DFT results

ordered K0.25Rb0.75CdCl3 [No. 229] was studied in PBE, where its ΔE_f equals -1.5 eV atom⁻¹.
Within r2SCAN+rVV10, a sheet of NbOI2 [C2] (1 layer) is found to have a ΔE_f of -1.6 eV atom⁻¹.
A 2D form of ordered Hf0.75Ti0.25S2 [No. 10] (1 layer) was studied in PBE+D3(BJ), where its ΔE_f equals -1.5 eV atom⁻¹.
A 2D form of NiSe [No. 129] (1 layer) was studied in LDA (remark: doubtful: it includes the strain energy of another functional's geometry), where its ΔE_f equals 0.0 eV atom⁻¹.
Within MACE-MPA-0 (machine-learned potential), KTl2Bi3S6 [C2/m] is found to have a ΔE_f of -0.6 eV atom⁻¹.
Within PBEsol, MnNbAs2 [No. 164] is found to have a ΔE_f of -0.4 eV atom⁻¹.
Within revTPSS, a sheet of Bi3SbAs2Se3Te6 (remark: doubtful: it includes the strain energy of another functional's geometry) is found to have a ΔE_f of -0.2 eV atom⁻¹.
Within optB88-vdW, ordered Sn0.5Ge0.5Se0.5Te0.5 [No. 6] is found to have a ΔE_f of -0.3 eV atom⁻¹.